DFT results

* InGa2NAsP (Pm): r²SCAN (remark: doubtful: the result may have an error that comes from the set-up or the analysis) d_avg (Ga site to first-shell neighbours) 2.284 Å
* In3N2Sb (P31m, no. 157), uniaxially strained by -1% along [0001]: r²SCAN average DOS within approximately ±0.4 eV of the Fermi level 0.193 states/eV per atom, strain energy Es 0.838 meV/atom, uniaxial stress (+ tensile, − compressive) -1.254 GPa